Computed values

ScSbSTe2 (R3m), sheet, 1 layer by LDA (VWN) (remark: doubtful: it includes the strain energy of another functional's geometry) → cleavage energy E_cl 0.47 J m⁻²